B2 iron monosilicide, +2% equibiaxial strain in (110) by r2SCAN (remark: doubtful) → ⟨vF⟩ 1.440 10⁵ m/s
cubic PbZn₃Se₄ (space group P4̄3m) by optB88-vdW (remark: doubtful: the pseudopotential, basis or grid may have caused an error; without LO-TO splitting) → highest-frequency Γ mode without LO–TO splitting 182 cm⁻¹
NaLuRuH6 (space group F-43m), +2.25% shear strain between [110] and [001] by r2SCAN → mean nearest-neighbor separation 1.853 Å, shortest center-to-vertex distance in the Ru coordination polyhedron 1.691 Å, longest center-to-vertex distance in the Ru coordination polyhedron 1.693 Å
tetragonal Ca₄La₄IrRu (space group I4/mmm) by HSE06 → polycrystalline shear wave velocity 2.041 km s⁻¹, Debye temperature from elastic constants 203.5 K